| Formula | Space group | Theory | Density of electronic states at ε_F [per eV per atom] |
|---|---|---|---|
| Ba4Pt | Pm-3m | DFT-r2SCAN | 0.85 |